DFT results

| Formula | System | Theory | Remark | net Bader charge of the adsorbate [e] | Change in surface work function after adsorption [eV] | Highest-frequency harmonic mode of the adsorbate [1/cm] |
|---|---|---|---|---|---|---|
| Ru(chd)(CO)3 adsorbed on Al-terminated RuAl(100) precovered with 22.3 Ru per nm² | 1.61 nm² cell, chd: 1,3-cyclohexadiene | rev-vdW-DF2 | the surface itself rearranges; the layer rearranges into a higher form than its reference, and a lower one may exist; an adsorbate's ring lies on the surface, and has nearly left its metal; it may split as it lands; the search may have missed a lower arrangement of the layer | -1.33 | -0.15 | 2993 |